- CoSi2, (111) thin film, roughly 12 angstroms thick: PBE density of states N(E) averaged over approximately EF ± 0.2 eV 0.533 states/eV per atom
- rock salt ScP, (0 0 1) surface, slab thickness = 15.8 Å: PBEsol vacuum work function 4.53 eV
- rhombohedral Ga2S3 (space group R-3c): r2SCAN E_form -0.66 eV atom⁻¹; vs lab value: Ga2S3 (Cc): formation enthalpy = -122.8 kcal/mol (298 K)
- CoNiCu (space group P3m1), (11-20) surface, 3.7 Å film: PBEsol vacuum work function 4.51 eV
- orthorhombic Ti2ZrN3 (space group Immm), (0 0 1) surface, slab thickness = 4.6 Å: PBE mean nearest-neighbour distance 2.129 Å, height difference between the highest and lowest nuclei in the film 3.128 Å, smallest interatomic separation 2.060 Å
- monoclinic NbTa5C6 (space group P2/m), molybdenum incorporated on the tantalum sublattice (site 3 of 3), 1 in every 10 substituted: PBE cell length a 5.476 Å, cell length b 3.162 Å, c-axis lattice parameter 7.746 Å, average nearest-neighbor distance at the 6-coordinate dopant site 2.242 Å, ΔV_atom/V_atom -0.539 %
- MnCoPb (space group P63/mmc): PET-OMat-S (machine-learned potential) C11 134.6 GPa, C12 141.8 GPa, C13 44.29 GPa, C33 147.5 GPa, C44 21.06 GPa
- trigonal PtTiS4 (space group P-3m1), indium incorporated on the titanium sublattice, 1 in every 4 substituted: GFN1-xTB (tight binding) (remark: doubtful: it relaxed to a cell whose proportions differ from the given one's by over 8%) density of states N(E) averaged over approximately EF ± 0.4 eV 0.622 states/eV per atom